DFT results

According to DD-RSH-CAM, a substitutional C impurity at the S site in 1T-hafnium disulfide has a distance between C and its nearest neighbor Hf in the -2 charge state of 2.07 Å and a C off-site displacement, q = -2 of 0.50 Å.